r2SCAN+rVV10 predicts that Li3CmI6 (C2) has a distance to the convex hull of 7 meV per atom, a cohesion energy of 3.20 eV/atom, a mass per unit volume of 5.12 g/cc, a M_tot of 7 μB per formula unit and a DFT+SOC formation energy of -1.404 eV/atom.